Computed values

| Formula | Space group | System | Theory | Remark | Result |
|---|---|---|---|---|---|
| MoNi4 | I4/m | - | r2SCAN + Boltzmann transport with electron-phonon scattering | this method missed its lab check | phonon-limited electrical resistivity along a at 295 K 38.3 μΩ cm; phonon-limited electrical resistivity along c at 295 K 26.1 μΩ cm; phonon-limited electrical resistivity at 295 K from the direction-averaged conductivity 33.2 μΩ cm; electron mean free path at 295 K, ρλ/ρ_ph 3.22 nm |
| tetragonal C₂Y | I4/mmm | - | RPBE + Boltzmann transport with electron-phonon scattering | the same calculation in r2SCAN missed its lab check | phonon-limited electrical resistivity along a at 295 K 21.7 μΩ cm; phonon-limited electrical resistivity along c at 295 K 11.6 μΩ cm; phonon-limited electrical resistivity at 295 K from the direction-averaged conductivity 16.8 μΩ cm; electron mean free path at 295 K, ρλ/ρ_ph 6.25 nm |
| AlCTa₂ MAX phase | - | - | r2SCAN + Boltzmann transport | this method missed its lab check | phonon-limited electrical resistivity along a at 295 K 9.72 μΩ cm; phonon-limited electrical resistivity along c at 295 K 51.6 μΩ cm; orientationally averaged phonon-limited resistivity at 295 K 13.3 μΩ cm |
| Pd3In | Pm-3m | - | RPBE + Boltzmann transport | the same calculation in r2SCAN missed its lab check | phonon contribution to the electrical resistivity at 295 K 12.2 μΩ cm; phonon contribution to the electrical resistivity at 373 K 15.6 μΩ cm; phonon contribution to the electrical resistivity at 673 K 27.6 μΩ cm |
| ILa | P6₃/mmc | - | PBEsol + Boltzmann transport with electron-phonon scattering | the same calculation in r2SCAN missed its lab check; the structure isn't fully relaxed; without dispersion, so weakly bound layers or chains may lie too far apart | phonon-limited electrical resistivity along a at 295 K 20.1 μΩ cm; phonon-limited electrical resistivity along c at 295 K 59.9 μΩ cm; phonon-limited electrical resistivity at 295 K from the direction-averaged conductivity 25.8 μΩ cm; electron mean free path at 295 K, ρλ/ρ_ph 9.50 nm |
| Y2Rh3Ge | R-3m | - | r2SCAN+SOC + Boltzmann transport | the same calculation in r2SCAN missed its lab check | phonon-limited electrical resistivity along a at 295 K 41.4 μΩ cm; phonon-limited electrical resistivity along c at 295 K 16.6 μΩ cm; orientationally averaged phonon-limited resistivity at 295 K 27.6 μΩ cm |
| CsCl-type CaCd | - | - | RPBE + Boltzmann transport with electron-phonon scattering | the same calculation in r2SCAN missed its lab check | phonon contribution to the electrical resistivity at 295 K 10.5 μΩ cm; electron mean free path at 295 K, ρλ/ρ_ph 10.6 nm |
| AuBe5-type Cu₅Zr | - | - | r2SCAN + Boltzmann transport with electron-phonon scattering | this method missed its lab check | phonon contribution to the electrical resistivity at 295 K 33.5 μΩ cm; electron mean free path at 295 K, ρλ/ρ_ph 3.35 nm |
| face-centered cubic Ir | - | - | RPBE + Boltzmann transport with electron-phonon scattering | - | phonon contribution to the electrical resistivity at 295 K 5.01 μΩ cm; electron mean free path at 295 K, ρλ/ρ_ph 7.53 nm |
| tetragonal Pt₂Si | - | - | PBEsol + Boltzmann transport | the same calculation in r2SCAN missed its lab check | phonon-limited electrical resistivity along a at 295 K 4.64 μΩ cm; phonon-limited electrical resistivity along c at 295 K 3.34 μΩ cm; orientationally averaged phonon-limited resistivity at 295 K 4.11 μΩ cm |
| C49 Si₂Zr | - | - | PBEsol + Boltzmann transport | the same calculation in r2SCAN missed its lab check | phonon-limited electrical resistivity along a at 295 K 13.4 μΩ cm; ρ_b(295 K), phonon-limited 30.8 μΩ cm; phonon-limited electrical resistivity along c at 295 K 11.3 μΩ cm; orientationally averaged phonon-limited resistivity at 295 K 15.3 μΩ cm |
| SnP | I4mm | - | PBEsol + Boltzmann transport | the same calculation in r2SCAN missed its lab check | phonon-limited electrical resistivity along a at 295 K 5.50 μΩ cm; phonon-limited electrical resistivity along c at 295 K 27.9 μΩ cm; orientationally averaged phonon-limited resistivity at 295 K 7.51 μΩ cm |
| LiPd | P-6m2 | - | PBEsol + Boltzmann transport with electron-phonon scattering | the same calculation in r2SCAN missed its lab check | phonon-limited electrical resistivity along a at 295 K 2.73 μΩ cm; phonon-limited electrical resistivity along c at 295 K 9.39 μΩ cm; phonon-limited electrical resistivity at 295 K from the direction-averaged conductivity 3.57 μΩ cm; electron mean free path at 295 K, ρλ/ρ_ph 30.1 nm |
| delta′-Al₃Li | Pm3̄m | - | PBEsol + Boltzmann transport | the same calculation in r2SCAN missed its lab check | phonon contribution to the electrical resistivity at 295 K 4.67 μΩ cm; phonon contribution to the electrical resistivity at 373 K 6.17 μΩ cm; phonon contribution to the electrical resistivity at 673 K 11.8 μΩ cm |
| Cu₂GaSr | R3̄m | - | r2SCAN + Boltzmann transport | this method missed its lab check | phonon-limited electrical resistivity along a at 295 K 9.89 μΩ cm; phonon-limited electrical resistivity along c at 295 K 96.6 μΩ cm; orientationally averaged phonon-limited resistivity at 295 K 14.1 μΩ cm |
| Cu₃Pt | Pm3̄m | - | RPBE + Boltzmann transport | the same calculation in r2SCAN missed its lab check | phonon contribution to the electrical resistivity at 295 K 3.56 μΩ cm; phonon contribution to the electrical resistivity at 373 K 4.51 μΩ cm; phonon contribution to the electrical resistivity at 673 K 8.10 μΩ cm |
| D022 Al₃Ti | I4/mmm | - | PBEsol + Boltzmann transport with electron-phonon scattering | the same calculation in r2SCAN missed its lab check | phonon-limited electrical resistivity along a at 295 K 9.50 μΩ cm; phonon-limited electrical resistivity along c at 295 K 10.2 μΩ cm; phonon-limited electrical resistivity at 295 K from the direction-averaged conductivity 9.74 μΩ cm; electron mean free path at 295 K, ρλ/ρ_ph 14.7 nm |
| CuY | Pm3̄m | - | r2SCAN + Boltzmann transport with electron-phonon scattering | this method missed its lab check; the phonons aren't converged | phonon contribution to the electrical resistivity at 295 K 18.6 μΩ cm; electron mean free path at 295 K, ρλ/ρ_ph 6.08 nm |
| BeCu | Pm3̄m | - | RPBE + Boltzmann transport | the same calculation in r2SCAN missed its lab check | phonon contribution to the electrical resistivity at 295 K 4.40 μΩ cm; phonon contribution to the electrical resistivity at 373 K 5.89 μΩ cm; phonon contribution to the electrical resistivity at 673 K 11.3 μΩ cm |
| alpha-Ca | - | - | r2SCAN + Boltzmann transport with electron-phonon scattering | - | phonon contribution to the electrical resistivity at 295 K 6.03 μΩ cm; electron mean free path at 295 K, ρλ/ρ_ph 21.1 nm |
| RhSi | Pnma | - | r2SCAN + Boltzmann transport | this method missed its lab check | phonon-limited electrical resistivity along a at 295 K 244 μΩ cm; ρ_b(295 K), phonon-limited 24.0 μΩ cm; phonon-limited electrical resistivity along c at 295 K 65.1 μΩ cm; orientationally averaged phonon-limited resistivity at 295 K 49.1 μΩ cm |
| AlB₂ | P6/mmm | - | PBEsol + Boltzmann transport | the same calculation in r2SCAN missed its lab check | phonon-limited electrical resistivity along a at 295 K 3.68 μΩ cm; phonon-limited electrical resistivity along c at 295 K 3.20 μΩ cm; orientationally averaged phonon-limited resistivity at 295 K 3.51 μΩ cm |
| Cu₂HfIn | Fm3̄m | - | PBEsol + Boltzmann transport | the same calculation in r2SCAN missed its lab check | phonon contribution to the electrical resistivity at 295 K 12.7 μΩ cm; phonon contribution to the electrical resistivity at 373 K 16.2 μΩ cm; phonon contribution to the electrical resistivity at 673 K 29.5 μΩ cm |
| CsCl-type AgSc | - | - | r2SCAN+SOC + Boltzmann transport | the same calculation in r2SCAN missed its lab check | phonon contribution to the electrical resistivity at 295 K 20.2 μΩ cm; phonon contribution to the electrical resistivity at 373 K 25.7 μΩ cm; phonon contribution to the electrical resistivity at 673 K 46.6 μΩ cm |
| CsCl-type LaZn | Pm-3m | - | RPBE + Boltzmann transport with electron-phonon scattering | the same calculation in r2SCAN missed its lab check; the lattice has imaginary phonons at 295 K in one or more functionals | phonon contribution to the electrical resistivity at 295 K 41.2 μΩ cm; electron mean free path at 295 K, ρλ/ρ_ph 2.99 nm |
| hcp Re | P6₃/mmc | - | RPBE + Boltzmann transport | the phonons aren't converged; the lattice has imaginary phonons at 295 K in one or more functionals | phonon-limited electrical resistivity along a at 295 K 16.6 μΩ cm; phonon-limited electrical resistivity along c at 295 K 11.6 μΩ cm; orientationally averaged phonon-limited resistivity at 295 K 14.5 μΩ cm |
| Hf₂Si | I4/mcm | - | PBEsol + Boltzmann transport | the same calculation in r2SCAN missed its lab check | phonon-limited electrical resistivity along a at 295 K 32.5 μΩ cm; phonon-limited electrical resistivity along c at 295 K 12.6 μΩ cm; orientationally averaged phonon-limited resistivity at 295 K 21.3 μΩ cm |
| delta-Ga₃Ni₅ | - | a < b setting | r2SCAN + Boltzmann transport | this method missed its lab check | phonon-limited electrical resistivity along a at 295 K 11.4 μΩ cm; ρ_b(295 K), phonon-limited 16.4 μΩ cm; phonon-limited electrical resistivity along c at 295 K 12.9 μΩ cm; orientationally averaged phonon-limited resistivity at 295 K 13.2 μΩ cm |
| Heusler Ga₂LiRh | - | - | RPBE + Boltzmann transport with electron-phonon scattering | the same calculation in r2SCAN missed its lab check | phonon contribution to the electrical resistivity at 295 K 21.3 μΩ cm; electron mean free path at 295 K, ρλ/ρ_ph 3.80 nm |
| CoSn-type InNi | - | - | r2SCAN + Boltzmann transport | this method missed its lab check | phonon-limited electrical resistivity along a at 295 K 24.6 μΩ cm; phonon-limited electrical resistivity along c at 295 K 3.46 μΩ cm; orientationally averaged phonon-limited resistivity at 295 K 8.09 μΩ cm |
| ReBe2 | P63/mmc | - | RPBE + Boltzmann transport | the same calculation in r2SCAN missed its lab check | phonon-limited electrical resistivity along a at 295 K 19.2 μΩ cm; phonon-limited electrical resistivity along c at 295 K 13.3 μΩ cm; orientationally averaged phonon-limited resistivity at 295 K 16.7 μΩ cm |
| cubic Laves phase Al2La | Fd-3m | - | RPBE + Boltzmann transport | the same calculation in r2SCAN missed its lab check; the mean free path is too short for Boltzmann transport to be reliable | phonon contribution to the electrical resistivity at 295 K 56.5 μΩ cm; phonon contribution to the electrical resistivity at 373 K 71.4 μΩ cm; phonon contribution to the electrical resistivity at 673 K 121 μΩ cm |